We ran r²SCAN on Pb₄HgS₅ (space group No. 139) (remark: doubtful: the gap is so narrow that the bands may be inverted) and found that its hole mass (harmonic mean over directions) is 0.260 m_e.

When NiCO₃ (space group No. 167) (+1% uniaxial strain along [1-100]) is calculated with r²SCAN (remark: not the ground state; doubtful), the hole mass (harmonic mean over directions) is 1.687 m_e.

We ran r²SCAN on BaSrBi4O8 (space group Cm) (remark: doubtful) and found that its hole mass (harmonic mean over directions) is 1.879 m_e.

When Cu₂MnTiS₄ (space group No. 42) is calculated with PBEsol, the hole mass (harmonic mean over directions) is 0.851 m_e, the shear modulus (Hill average) is 17.09 GPa, the Young's modulus (Hill average) is 48.01 GPa, the highest zone-centre vibration of the computed cell is 417.4 cm⁻¹, the largest spin moment on one atom is 3.890 μB and the Poisson's ratio (Hill average) is 0.404.

We ran PBEsol on Na2Sb2SeS3 (space group R-3m) (remark: doubtful) and found that its hole mass (harmonic mean over directions) is 0.962 m_e.

When La₂GeBr₂ (space group No. 166) is calculated with LDA (remark: doubtful), the hole mass (harmonic mean over directions) is 0.839 m_e.

We ran TM on Ba₂SiS₄ (space group No. 40) (on the lattice of Sr2SiS4) (remark: doubtful) and found that its hole mass (harmonic mean over directions) is 0.751 m_e.

When Sr₂PbS₃ (space group No. 71) is calculated with PBEsol, the hole mass (harmonic mean over directions) is 0.418 m_e, the shear modulus (Hill average) is 31.90 GPa, the Young's modulus (Hill average) is 80.32 GPa, the highest zone-centre vibration of the computed cell is 228.1 cm⁻¹, the Poisson's ratio (Hill average) is 0.259 and the longitudinal speed of sound in a polycrystal is 4.418 km/s.

We ran PBEsol on Ga₂AlP₃ (space group No. 8) (+2% biaxial strain in the (010) plane) and found that its hole mass (harmonic mean over directions) is 0.284 m_e, its energy relative to the unstrained cell is 8.749 meV/atom and its mean in-plane stress, positive in tension is 3.503 GPa.

When Li₃VO₄ (space group No. 13) is calculated with GLLB-SC, the hole mass (harmonic mean over directions) is 1.859 m_e.

When Ba₂SrPbS₄ (space group No. 10) is calculated with PBEsol (remark: doubtful), the hole mass (harmonic mean over directions) is 0.554 m_e.

When GaInO₃ (space group No. 160) is calculated with r²SCAN, the hole mass (harmonic mean over directions) is 2.259 m_e.

When gamma-TeO₂ (-2% uniaxial strain along [001]) is calculated with PBEsol, the hole mass (harmonic mean over directions) is 2.436 m_e, the median energy of the optical transitions is 5.853 eV, the energy relative to the unstrained cell is 0.935 meV/atom and the uniaxial stress, positive in tension is -0.808 GPa.

We ran PBEsol+D3(BJ) on P₄SO₆ (space group No. 14) (at 3 GPa) and found that its hole mass (harmonic mean over directions) is 0.667 m_e.

When CaSbAsO₆ (space group No. 162) (on the lattice of SrSbAsO6) is calculated with mBJ (remark: doubtful), the hole mass (harmonic mean over directions) is 6.346 m_e.

We ran LAK on Cs2Ca2PAs (space group P4mm) and found that its hole mass (harmonic mean over directions) is 1.318 m_e.

When Cd3Zn2STe4 (space group Cm) (at 1 GPa) is calculated with LDA, the hole mass (harmonic mean over directions) is 0.149 m_e.

We ran r²SCAN on RbMg₄Sb₃ (space group No. 123) (-0.5% uniaxial strain along [001]) and found that its hole mass (harmonic mean over directions) is 0.560 m_e, its energy relative to the unstrained cell is 0.080 meV/atom and its uniaxial stress, positive in tension is -0.165 GPa.

When Zn2Hg2SSe3 (space group R3m) is calculated with EV93, the hole mass (harmonic mean over directions) is 0.174 m_e.

We ran r²SCAN on LaInHgS₃ (space group No. 63) (-0.5% uniaxial strain along [100]) and found that its hole mass (harmonic mean over directions) is 0.496 m_e, its energy relative to the unstrained cell is 0.076 meV/atom and its uniaxial stress, positive in tension is -0.153 GPa.

When HgN3 (space group P21/c) (at 2 GPa) is calculated with optB88-vdW, the hole mass (harmonic mean over directions) is 0.689 m_e.

When C₁₄H₄Br₁₀ (space group No. 2) is calculated with HSE06+D3 (remark: doubtful), the hole mass (harmonic mean over directions) is 2.062 m_e.

We ran rev-vdW-DF2 on W₄Te₃Se₅ (space group No. 8) and found that its hole mass (harmonic mean over directions) is 1.104 m_e.

We ran WC on AgHSe (space group No. 9) and found that its hole mass (harmonic mean over directions) is 0.247 m_e and its median energy of the optical transitions is 3.688 eV.

We ran r2SCAN+D3(BJ) on BeCdSnO₄ (space group No. 82) (remark: doubtful) and found that its hole mass (harmonic mean over directions) is 2.070 m_e.

When Ca₂WSeO₈ (space group No. 13) (+2.25% uniaxial strain along [100], other dimensions held) is calculated with r²SCAN, the hole mass (harmonic mean over directions) is 2.419 m_e, the energy relative to the unstrained cell is 2.481 meV/atom and the uniaxial stress, positive in tension is 3.242 GPa.

When C8H10N2 (space group P21/c) is calculated with r²SCAN, the hole mass (harmonic mean over directions) is 1.645 m_e.

We ran rMGGAC on wurtzite ZnTe (space group No. 186) (+2% uniaxial strain along [11-20]) and found that its hole mass (harmonic mean over directions) is 0.374 m_e. When unstrained ZnTe (zincblende, F-43m) is measured, the hole mass is 0.65 m_e (300 K).

When In₅Ga₃S₈ (space group No. 156) is calculated with rev-vdW-DF2, the hole mass (harmonic mean over directions) is 0.538 m_e.

We ran r²SCAN on BeAg₂TiTe₄ (space group No. 40) (remark: doubtful) and found that its hole mass (harmonic mean over directions) is 0.949 m_e.

When β-GaN (-1.6% uniaxial strain along [110]) is calculated with mTASK, the hole mass (harmonic mean over directions) is 0.414 m_e. Measurements on unstrained GaN (wurtzite, P63mc) find a hole mass of 0.8 m_e (approximate).

When Al5Sb3Se3 (space group Pmm2) (+2.4% uniaxial strain along [010], other dimensions held) is calculated with r2SCAN+D4, the hole mass (harmonic mean over directions) is 0.282 m_e.